{"formula": "Pb2O3", "sg": "P21/c", "case": "+2% uniaxial strain along [100]", "xc": "DFT-PBEsol", "energy relative to the unstrained cell [meV/atom]": 2.075, "uniaxial stress, positive in tension [GPa]": 2.136}
{"formula": "Ti2Na2RbCsO6", "sg": "Amm2", "case": "+1.2% uniaxial strain along [100]", "xc": "DFT-PBEsol", "energy relative to the unstrained cell [meV/atom]": 1.324, "uniaxial stress, positive in tension [GPa]": 2.327}
{"formula": "Zn2Be2TeSe3", "sg": "Pm", "case": "+1% biaxial strain in the (100) plane", "xc": "optB88-vdW", "energy relative to the unstrained cell [meV/atom]": 1.755, "mean in-plane stress, positive in tension [GPa]": 1.313}
{"formula": "Cd3Zn2Se2Te3", "sg": "Imm2", "case": "-2% biaxial strain in the (010) plane", "xc": "DFT-PBEsol", "energy relative to the unstrained cell [meV/atom]": 5.762, "mean in-plane stress, positive in tension [GPa]": -1.586}